Computed values

Crystal & Space group & System & Method & Remark & Result \\
\hline
NiHfNb$_2$O$_8$ & No. 3 & - & r²SCAN & - & largest atomic spin magnetic moment 1.700 μB \\
La$_2$RuAlO$_6$ & No. 123 & under 4 GPa pressure & r²SCAN & doubtful & largest atomic spin magnetic moment 0.581 μB \\
MnRhSi & Pnma & - & PBE & - & largest atomic spin magnetic moment 3.340 μB \\
BaCrSi$_2$O$_7$ & No. 63 & - & PBE+U & - & largest atomic spin magnetic moment 2.140 μB \\
CdMnCl$_4$ & - & ultrathin sheet & PBE & - & largest atomic spin magnetic moment 4.469 μB \\
VFe$_2$PtSb$_8$ & No. 10 & - & PBE & - & largest atomic spin magnetic moment 1.920 μB \\
Ce$_2$YScO$_6$ & No. 156 & under 8 GPa pressure & PBE & - & largest atomic spin magnetic moment 0.810 μB \\
EuCaHfTiO6 & F-43m & - & LAK & - & largest atomic spin magnetic moment 6.443 μB \\
Ca$_3$Cr$_2$O$_6$ & No. 139 & - & r²SCAN & - & largest atomic spin magnetic moment 2.790 μB \\
Re3Se5S & - & sheet & HSE03 & - & largest atomic spin magnetic moment 0.938 μB \\
CuBa2TeO6 & I4/mmm & (110)-plane biaxial strain: +3% & PBEsol & - & largest atomic spin magnetic moment 0.504 μB; elastic strain energy 9.066 meV/atom; half-trace of the in-plane stress tensor (compression negative) 3.811 GPa \\
Y2Ag2V3O10 & I4/mmm & - & PBE+U & - & largest atomic spin magnetic moment 1.030 μB \\
HfVO$_4$ & No. 115 & - & PBE & - & largest atomic spin magnetic moment 1.216 μB \\
NiO$_8$I$_2$ & - & ultrathin sheet & PBE & - & largest atomic spin magnetic moment 1.493 μB \\
La7Os2Ni2B9 & C2/m & - & PBE & - & largest atomic spin magnetic moment 0.000 μB \\
Ni$_4$TiGeO$_8$ & No. 216 & - & r²SCAN & not the ground state & largest atomic spin magnetic moment 1.636 μB \\